[r2SCAN] intermetallic Nb8Fe9Al7 [No. 166]: magnetization M = 0.0 Bohr magnetons per atom
[r2SCAN] NbMo7Ge4Si12 [P4/mmm], interstitial H: binding energy of an extra hydrogen atom to the host lattice = -0.92 eV, ΔV on adding one H atom = 3.2 Å^3, difference in total cell magnetic moment (with minus without one interstitial H atom) = 0.00 μB